crystal & system & functional & remark & lower bound on log₁₀(r_TiN(100)/r_SiO2) at 350 °C & upper limit of the common logarithm of the ratio of the uptake rate on the (100) surface of TiN to that on SiO2 at 350 °C \\
\hline
TiN(100) (bare) versus OH-terminated a-SiO2 at 4.1 per nm² & initial uptake of tricarbonyl(trimethylenemethane)ruthenium after the inhibitor benzotriazole (100 Pa; a layer with a one-molecule gap in each cell wherever it stays), precursor at 10 Pa & transition-state theory on optB88-vdW//r2SCAN+rVV10 (no better than guessing on published processes) & r2SCAN+rVV10 missed its lab check on sticking probabilities; first steps on ideal surfaces, not a film's selectivity; one patch of a glass that a learned potential made; the limits are for a further step that takes 1 s or no time; the reference surface relaxed to a lower form; the slab has a lower form; this approach missed its lab check on selectivity; uptake on SiO2 may be too low; uptake on TiN(100) is rough & -19.7 & -16.2 \\